First-principles data

At the r²SCAN with a full core hole level, an O atom (neighbours In at 2.06 Å (which has 5 O), In at 2.17 Å (6 O), In at 2.25 Å (6 O), In at 2.30 Å (5 O)) in amorphous In-Zn oxide (In:Zn = 2:1) (defect-free, quenched sample 7, 1 eV broadening, energy scale calibrated to ZnO's measured peak) (remark: not checked against measurements; a learned potential made the glass) shows an oxygen K-edge photoabsorption cross section at peak 1 of 3 of 1.33 Mb, an O K-edge absorption cross section at the 2nd of 3 peaks of 0.64 Mb and a σ_abs at the 3rd of 3 O K-edge peaks of 0.42 Mb.
At the r²SCAN+rVV10 with HSE06 band edges level, vanadium (V, which isn't a vacancy) on Cd's site in wurtzite CdSe (P63mc) (remark: this method missed its lab check) shows a maximum stable charge state of 1 e and a lowest stable charge state q of 0.00 e.
According to r²SCAN + T-matrix and Boltzmann transport, a titanium dopant on a gallium site (Ti(Ga)) in zincblende GaAs (F-43m, no. 216) (charge -1, 2 unpaired electrons, no free-carrier scattering, 1e20 defects/cm³) (remark: this method missed its lab check on dopants that give free carriers; the defect's scattering is probably a little low; leaves out scattering by the defect's spin or reorientation) has a lattice thermal conductivity κL at 200 K of 41.6 W m⁻¹ K⁻¹, a lattice thermal conductivity κL at 400 K of 22.6 W m⁻¹ K⁻¹ and a lattice thermal conductivity κL at 600 K of 15.4 W m⁻¹ K⁻¹.
At the r²SCAN+rVV10 level, the short-circuited Pt(110)/Pca2_1-ZrO2(001)/Pt(110) heterostructure (8 cation planes thick, fcc Pt strained to fit the film, abrupt single-domain model, polarization counted from cubic fluorite, polarized from bottom to top, with one O moved from the film's outermost layer into the electrode at the bottom interface, one per 80 Å², neutral cell, planes counted from the interface that the polarization points away from) (remark: not checked against measurements; the electrode is strained by up to 5.3%; an electrode reconstructed; the defect may be spread over several sites) shows an out-of-plane polar displacement of cations relative to anions in cation layer 2 of 0.32 Å, an out-of-plane polar displacement of cations relative to anions in cation layer 3 of 0.33 Å, an out-of-plane polar displacement of cations relative to anions in cation layer 4 of 0.33 Å, an out-of-plane polar displacement of cations relative to anions in cation layer 5 of 0.34 Å, an out-of-plane polar displacement of cations relative to anions in cation layer 6 of 0.35 Å and an out-of-plane polar displacement of cations relative to anions in cation layer 7 of 0.37 Å.
At the transition-state theory with Eckart tunneling on r²SCAN-D4//ωB97X-D3(BJ) level, the ligand redistribution MoO2Cl2(g) + SiF4(g) → MoO2ClF(g) + SiClF3(g) (remark: not checked against measurements) shows a log10 k at 100 °C (high-pressure limit, k in cm³ molecule⁻¹ s⁻¹) of -28.9, a log10 k at 200 °C (high-pressure limit, k in cm³ molecule⁻¹ s⁻¹) of -25.9, a log10 k at 300 °C (high-pressure limit, k in cm³ molecule⁻¹ s⁻¹) of -23.9 and a log10 k at 400 °C (high-pressure limit, k in cm³ molecule⁻¹ s⁻¹) of -22.5.
According to PBEsol on HSE06 geometries, a germanium–manganese defect pair (Ge(Ga)–Mn(Ga)) in wurtzite GaN (P6_3mc, no. 186) (charge +1, spin 2, about C1 symmetry, nucleus: Mn with 4 N at 1.92 to 2.08 Å, part of the defect and with the most spin) (remark: transition-metal guests' couplings missed their lab check; the orbital term is left out, and may be large) has a ⁵⁵Mn isotropic hyperfine coupling constant of -80.1 MHz and a dipolar part T of the ⁵⁵Mn hyperfine interaction (A∥ = a_iso + 2T) of -23.9 MHz.
According to rev-vdW-DF2, Ru(Me-amd)2(CO)2 adsorbed on Ru(0001) precovered with 5.0 H per nm² (1.59 nm² cell, Me-amd: N,N'-dimethylacetamidinate) (remark: the search may have missed a lower arrangement of the layer) has a minimum bond length from adsorbed-species hydrogen to surface ruthenium of 1.99 Å.
According to r²SCAN ΔSCF on r²SCAN+rVV10 geometries, an N atom (in C11H24N3Zr; bonded to 2 C and Zr; N-C 1.45 Å, N-Zr 2.11 Å) of reacted ZrCp(NMe2)3 (turned into C11H24N3Zr (with H from the slab, on O)) on β-Si3N4(0001) with 6.0 OH and 6.0 NH per nm² (coverage 0.67 per nm²) (remark: not checked against measurements; the surface is metastable, as it has a lower form; other products may be lower) has a N 1s core-level binding-energy shift relative to N bonded to 2 C and Zr in gaseous ZrCp(NMe2)3, averaged over 3 such atoms of -0.21 eV, an initial-state part of the N 1s shift (relative to N bonded to 2 C and Zr in gaseous ZrCp(NMe2)3, a mean over 3 such atoms) of 0.53 eV and a final-state (screening) part of the N 1s shift (relative to N bonded to 2 C and Zr in gaseous ZrCp(NMe2)3, a mean over 3 such atoms) of -0.74 eV.
At the r2SCAN level, a zirconium–oxygen defect pair (Zr(Y)–O(i)) in cubic Y2O3 (Ia-3, no. 206) (charge +1, C1 symmetry, atom: the defect's O, with 1 O, 1 Zr and 2 Y as neighbours) shows a highest single-atom vibrational wavenumber with all other atoms frozen of 686 cm-1, an Einstein wavenumber along the intermediate principal axis (all other atoms fixed) of 479 cm-1 and a lowest principal Einstein frequency of the atom with the rest of the lattice held fixed of 287 cm-1.
According to RPBE on r²SCAN geometries, dissolved Mn in MoC (P-6m2, no. 187) (rich limits set by the pure elements or spontaneous vacancies, ignoring other compounds) (remark: not checked against measurements) has an activation energy for interstitial diffusion at equilibrium under Mo-rich conditions, referenced to the most stable site of 6.16 eV and an activation energy for interstitial diffusion at equilibrium under C-rich conditions, referenced to the most stable site of 6.53 eV.
According to r²SCAN+rVV10, the band of the bend of OH bonded to Si (mixed with the symmetric N-C stretch of CH3 bonded to N; the 3rd highest in wavenumber of 4 such; one mode per cell) at the reacting site after the step O-H* + Hf(NMe2)4 → O-Hf(NMe2)3* + HNMe2 on 4H-SiC(0001) surface with each topmost Si atom terminated by one OH group (1.0 nm² cell) (remark: an idealized termination; the product may have lower forms) has a harmonic vibrational frequency of 967 cm-1.
According to ωB97M-V//r²SCAN+rVV10, HNEt2 adsorbed on bare monoclinic HfO2(-111) (coverage 0.76 per nm², intact) has an E_ads (negative for stable adsorption) of -1.75 eV.
At the LAK on r²SCAN geometries level, an H atom (neighbours Ga at 1.54 Å (which has 3 O); nearest O at 2.45 and 2.63 Å) at an O vacancy holding one H (charge -1; as H on metal; the missing O was bonded to 3 Ga; nearest metals Ga at 1.7 Å, Ga at 1.9 Å, Ga at 2.1 Å, Ga at 3.1 Å and Ga at 3.3 Å) in glassy Ga2O3 (remark: such values missed their lab check, which had only other elements; a learned potential made the glass; metals trap two of the electrons; includes a lasting rearrangement of the glass) shows a nuclear quadrupole coupling constant C_Q of ²H of 0.085 MHz and a quadrupolar asymmetry parameter ηQ of 0.11.
At the HSE06 on r²SCAN geometries level, an O atom (bonded to 3 Zn; to 4 Zn without the defect; 3.25 Å from the defect) at interstitial H (charge +1; as a hydroxyl; nearest metals Zn at 2.4 Å, Zn at 2.5 Å, Zn at 2.6 Å, Zn at 2.6 Å and Ga at 2.8 Å) in gallium zinc oxide (amorphous, 1 Ga per 5 Zn) (remark: such values missed their lab check; a learned potential made the glass) shows a ¹⁷O quadrupole coupling C_Q (eQV_zz/h) of 3.48 MHz.
According to RPBE on rescaled r²SCAN geometries, interstitial C in Ta4N5 (I4/m) (under 1 bar each of CH4 and H2, if no compound forms) (remark: not checked against measurements) has a log10 of the equilibrium concentration of dissolved C in atoms per host atom at 100 °C of -53.3, a log10 of the equilibrium concentration of dissolved C in atoms per host atom at 400 °C of -27.6 and a log10 of the equilibrium concentration of dissolved C in atoms per host atom at 800 °C of -15.5.
At the r²SCAN+rVV10 level, the reaction SiH2Cl2(g) + Cl* → H* + SiHCl3(g) (exchange with a surface group; the two bonds swap partners) at a surface Sn atom next to Ge on Cl/Ge(001)-(2×1) (2.56 nm² cell) shows a d(H-Sn) of the new bond, product of 1.70 Å.